Calculations on Au3 Ca1 Sc2 (P4/mmm, No. 123) with r²SCAN yield an electrons per atom (filled shells, Sc 3d) of 1.9, a band centre from the Fermi level (filled shells, Sc 3d) of -2.46 eV, an electrons per atom (filled shells, Au 5d) of 9.6 and a band centre from the Fermi level (filled shells, Au 5d) of -5.07 eV. With r²SCAN, we obtain for Hf6 In2 N1 (Fm-3m, No. 225) (remark: metallic, and in good metals electrons carry most of the heat) a bulk over shear modulus of 2.95, a longitudinal sound speed of 3.96 km/s, a transverse sound speed of 1.92 km/s, a mean sound speed of 2.15 km/s, a Debye temperature of 238 K and a minimum lattice thermal conductivity of 0.60 W/(m K). Calculations on In2 S1 Sc2 (R-3m, No. 166) with r²SCAN yield a volume of 22.6 Å³ per atom. Calculations on Cr3 Fe1 O8 Zn2 (R-3m, No. 166) with r²SCAN+U yield an elastic constant (C11) of 307 GPa, an elastic constant (C12) of 142 GPa, an elastic constant (C13) of 134 GPa, an elastic constant (C33) of 320 GPa, an elastic constant (C44) of 69.8 GPa and an elastic constant (C14) of 16.0 GPa. With r²SCAN, we obtain for Y2CoAu (P4/mmm) a unscreened plasma energy of free electrons of 4.07 eV, a least unscreened plasma energy over polarisations of 2.27 eV, a lowest plasmon of 12.05 eV, a sunlight absorbed by an opaque piece of 46 %, a daylight through a 10 nm film of 35 % and a width of hyperbolic range of 0.00 eV. With r²SCAN shifted to the HSE06 gap, we obtain for Cu1 O1 Sb1 Se1 (Aem2, No. 39) a refractive index at long wavelengths of 3.11, an electronic permittivity of 9.70, a refractive index at 589 nm of 3.73, a birefringence at long wavelengths of 0.187, a birefringence at 589 nm of 0.385 and an onset of direct absorption at 1 per μm of 1.92 eV. With r²SCAN, we obtain for Mg2ZnAl9 (P4/mmm) (remark: metallic, and in good metals electrons carry most of the heat) a bulk over shear modulus of 2.14, a longitudinal sound speed of 6.60 km/s, a transverse sound speed of 3.54 km/s, a mean sound speed of 3.95 km/s, a Debye temperature of 460 K and a minimum lattice thermal conductivity of 1.2 W/(m K). With r²SCAN+rVV10, we obtain for Li2Ba2ThS5 (C2/m) an energy above hull of 0.0 meV/atom, a cohesive energy of 5.11 eV/atom, a density of 4.57 g/cm³ and a formation energy with spin-orbit coupling of -2.165 eV/atom. With r²SCAN, we obtain for Rb2NaTcF6 (I4/mmm) a hole mass (in the ab plane) of 9.7 m_e. Calculations on Ba1 Cu1 Fe1 O5 Y1 (P4mm, No. 99) with r²SCAN+U yield a bulk over shear modulus of 1.89, a longitudinal sound speed of 5.86 km/s, a transverse sound speed of 3.26 km/s, a mean sound speed of 3.63 km/s, a Debye temperature of 462 K and a minimum lattice thermal conductivity of 1.3 W/(m K). With r²SCAN+U shifted to the HSE06 gap, we obtain for F6 Ni1 Rb2 Rh1 (I4/mmm, No. 139) a refractive index at long wavelengths of 1.64, an electronic permittivity of 2.68, a refractive index at 589 nm of 1.67, a birefringence at long wavelengths of 0.024, a birefringence at 589 nm of 0.049 and a Abbe number of 17. Calculations on Fe2 La1 O6 Pb1 (Imm2, No. 44) with r²SCAN+U yield a mean Bader charge (Pb) of 1.43 e, a mean Bader charge (La) of 2.19 e, a mean Bader charge (Fe) of 1.95 e and a mean Bader charge (O) of -1.25 e. With r²SCAN, we obtain for Ba5 Gd8 O21 Zn4 (I4/m, No. 87) an electrons per atom (filled shells, Ba 5p) of 5.9, a band centre from the valence band top (filled shells, Ba 5p) of -11.27 eV, an electrons per atom (filled shells, Gd 5d) of 1.3, a band centre from the valence band top (filled shells, Gd 5d) of -2.68 eV, an electrons per atom (filled shells, Gd 4f) of 7.1 and a band centre from the valence band top (filled shells, Gd 4f) of -2.51 eV. Calculations on Fe2Ni6Cu (C2/m) with r²SCAN yield an elastic constant (C46) of -1.5 GPa. With r²SCAN+U shifted to the HSE06 gap, we obtain for F5 Ni1 Pd1 Tl1 (Imma, No. 74) a refractive index at 589 nm (along a) of 1.77, a refractive index at 589 nm (along b) of 1.83 and a refractive index at 589 nm (along c) of 1.82. With r²SCAN+rVV10, we obtain for Fr2LiTaTe4 (Fddd) a field gradient Vzz (Ta) of -3.57 ×10²¹ V/m², a field gradient's asymmetry (Ta) of 0.37, a quadrupole coupling size (Ta) of 274 MHz, a highest NQR line (Ta) of 57.8 MHz, a field gradient Vzz (Te) of 1.59 ×10²¹ V/m² and a field gradient's asymmetry (Te) of 0.34. With r²SCAN, we obtain for Cu4 In1 La1 (F-43m, No. 216) a mean Bader basin volume (La) of 19.8 Å³, a mean Bader basin volume (Cu) of 14.7 Å³ and a mean Bader basin volume (In) of 21.3 Å³. With r²SCAN, we obtain for Ga1 Pt2 V1 (P4/mmm, No. 123) a mean Bader basin volume (Pt) of 18.8 Å³, a mean Bader basin volume (V) of 10.3 Å³ and a mean Bader basin volume (Ga) of 10.6 Å³. Calculations on B2 C1 Ca1 Pt2 (I4/mmm, No. 139) with r²SCAN yield a states at the Fermi level per eV per atom of its element (Ca 3d) of 0.096, a states at the Fermi level per eV per atom of its element (Pt 5d) of 0.13, a states at the Fermi level per eV per atom of its element (B 2p) of 0.073 and a states at the Fermi level per eV per atom of its element (C 2p) of 0.070. Calculations on WAl (P4/nmm) with r²SCAN yield an interband ε2 (0.5 eV) of 6.3, an interband ε2 (0.75 eV) of 5.6, an interband ε2 (1 eV) of 6.0, an interband ε2 (1.25 eV) of 7.7, an interband ε2 (1.5 eV) of 10 and an interband ε2 (2 eV) of 11. Calculations on Cl5 Cu1 Hg1 Rb2 (Cmc21, No. 36) with r²SCAN+rVV10 yield an electrons per atom (filled shells, Cl 3p) of 5.7 and a band centre from the valence band top (filled shells, Cl 3p) of -3.74 eV. With r²SCAN, we obtain for TlUSbO6 (Imma) an electron density of states mass of 16 m_e, an effective density of conduction states at 300 K of 1.6e+21 per cm³, a distance to the next conduction band of 0.00 eV, a hole mass of 2.3 m_e, a hole density of states mass of 4.7 m_e and an effective density of valence states at 300 K of 2.5e+20 per cm³. Calculations on Ba3Ir2Zn7 (I4/mmm) with r²SCAN yield a permittivity at 633 nm (ε1) of 4.6 and a permittivity at 633 nm (ε2) of 6.8. Calculations on Sc5Pd4Ga (P4/mmm) with r²SCAN yield a volume of 18.0 Å³ per atom.